Computed values

pristine Co(0001), ordered monolayer of the phosphonic acid C10H6F17O3P (R-PO(OH)2 → RPO3H* + ½ H2, R = 1H,1H,2H,2H-perfluorodecyl) by r2SCAN+rVV10 on rev-vdW-DF2 geometries (remark: not checked against measurements; a small difference, which magnifies errors) → reaction energy per added molecule (on going from 2.72 to 3.17 per nm², negative if favourable) -5.4 eV, reaction energy per added molecule (on going from 3.17 to 3.81 per nm², negative if favourable) -3.5 eV
4H-SiC(0001) surface with 1 ML OH (one per outermost Si atom), ordered monolayer of the silanetriol C6H7F9O3Si (O-H* + R-Si(OH)3 → O-Si(OH)2R* + H2O, R = 1H,1H,2H,2H-perfluorohexyl) by r2SCAN+rVV10 on rev-vdW-DF2 geometries (remark: not checked against measurements; on the hexagonally stacked one of this polytype's two terraces; the silanes aren't cross-linked; a small difference, which magnifies errors) → reaction energy per added molecule (on going from 2.44 to 3.05 per nm², negative if favourable) -1.1 eV, reaction energy per added molecule (on going from 3.05 to 3.49 per nm², negative if favourable) -0.9 eV
pristine Au(111), ordered monolayer of C6H6O (R-OH → RO* + ½ H2, R = phenyl) by rev-vdW-DF2 (remark: not checked against measurements; without the herringbone reconstruction; a small difference, which magnifies errors) → reaction energy per added molecule (on going from 3.43 to 3.92 per nm², negative if favourable) 0.4 eV, reaction energy per added molecule (on going from 3.92 to 4.58 per nm², negative if favourable) 0.7 eV
clean rutile SnO2(110), ordered monolayer of the thiol C11H25NS (R-SH → RS* + H*, R = 11-aminoundecyl, H* on a surface anion) by r2SCAN+rVV10 on rev-vdW-DF2 geometries (remark: not checked against measurements; sensitive to the slab's thickness; a small difference, which magnifies errors) → reaction energy per added molecule (on going from 2.33 to 3.11 per nm², negative if favourable) -2.4 eV, reaction energy per added molecule (on going from 3.11 to 4.66 per nm², negative if favourable) -0.9 eV